Simulation summary

PBEsol on r2SCAN+rVV10 geometries predicts that a free-standing (112) film of 6 cation layers cut from anatase (I41/amd) TiO2 (with 1 × (3 O replaced by 2 N) on each face per 29 Å² cell) (remark: not checked against measurements; these methods wrongly put other TiO2 phases below rutile) has an energy relative to the bulk rutile (P42/mnm) phase and free NH3 and H2O at 0 K of 978.3 meV per cation and an energy of the crystal that it was cut from relative to the bulk rutile (P42/mnm) phase of -63.4 meV per cation.